formula	symmetry	case	observed	functional	remark	electron affinity (EA) [eV]
MoSeS	C2/m	sheet, 1 layer	-	PBE+D3(BJ)	-	3.9
wurtzite InN	P63mc	(11-20) surface, 3.5 Å film	InN (P63mc): electron affinity 5.8 eV (approximate value)	HSE06	-	4.1
Pt4SeS7	-	neutral S vacancy (site 3 of 3) in a sheet, 36-atom cell	-	PBEsol	doubtful	5.2
KI	Fm-3m	(001) surface, 10.5 Å film	KI (Fm-3m): electron affinity 1.2 eV	LDA	-	1.9
(100) tetragonal Mg₂SnSiN₄ surface	I4̄	film thickness 4.7 Å	-	LDA	-	4.1
Sc2TiSiO7	Cm	(010) surface, 8.7 Å film	-	r2SCAN	-	2.2
Cu2WS4	-	As substituting for S in a sheet, 12.5% As	-	PBEsol	doubtful	5.4
(110) zinc-blende Sn₀.₅Ge₀.₅ surface	-	slab thickness 10.8 Å, H-passivated	-	PBE+D3(BJ)	-	3.9
monoclinic BiSb₃S₃Te₃	Cm	two-dimensional crystal, thickness of 2 layers	-	LDA	doubtful	4.4
rhombohedral titanium bismuth aluminum oxide (TiBi₂AlO₆)	R3̄	(112̄0) facet, film thickness 5.5 Å	-	r2SCAN	-	3.5
ZrO2	Pnma	(010) surface, 6.8 Å film	ZrO2 (phase not stated): electron affinity 2.07 eV	PBE	-	2.2
ScAlO3	C2/m	(100) surface, 10.6 Å film	-	PBEsol	-	4.5